Calculated properties

amorphous In-Ga oxide (In:Ga = 3:1), O atom (bonded to 4 In; 2.94 Å from the defect) at an O vacancy (charge +2; the missing O was bonded to 4 In; nearest metals In at 2.5 Å, In at 2.6 Å, In at 2.7 Å, In at 2.8 Å and Ga at 2.9 Å)
functional: DFT-r2SCAN
remark: such values missed their lab check; a learned potential made the glass
¹⁷O C_Q: 2.56 MHz
EFG tensor asymmetry: 0.58